We ran PBE on a sheet of MnPS3 (remark: not the ground state) and found that its ionization energy is 5.28 eV.
We ran LAK on an isolated sheet of HfZrSn4S12 and found that its ionization energy is 7.15 eV.
When a sheet of ZrSnSSe3 is calculated with r2SCAN+SOC (remark: doubtful), the ionization energy is 6.17 eV.
We ran PBE on an isolated sheet of platinum(IV) selenide (constrained to the HfSe2 lattice) and found that its ionization energy is 5.73 eV.